DFT results

formula	symmetry	system	method	total magnetic moment per atom [Bohr magnetons per atom]	experimental value
Co2BiNO6	Cmcm	-	DFT-r2SCAN	0.0	-
RbAg3Fe4F12	Pm	-	PBE+U	0.0	-
Ni	-	-	SCAN	0.7	saturation moment per atom = 0.6 μB (bulk)
HfVSe2Te2	-	two-dimensional structure	DFT (LDA)	0.2	-
TaVO4	Cmmm	spins alternating (110) planes	DFT-PBE	0.0	-
CoPt2NiAl4	I4mm	-	DFT (LDA)	0.0	-
kagome LuMn6Sn6	P6/mmm	+2% biaxial strain in the (0001) plane	WC	1.1	-
Zn2CrNi3O8	R-3m	-	PBE+U	0.4	-
SrCaCo2O5	Pmmm	-2.4% biaxial strain parallel to (001)	DFT-PBEsol	0.6	-
Ca2FeP2O8	C2/m	-	PBE+U	0.0	-
MnFeAgGe	F-43m	-	DFT (LDA)	1.2	-
Ag2Co2O3	P21/c	-	DFT-r2SCAN	0.0	-
CdCrSi	C2	-	DFT-PBEsol	0.1	-
Rb2CoSe2	Ibam	cell parameters taken from Cs2CoSe2	DFT-PBE	0.6	-
V2IrB2	Pnnm	-	DFT-PBE	0.0	-
Fe6GaSn	P-6m2	ferromagnetic (0001) planes stacked antiferromagnetically	SCAN	0.1	-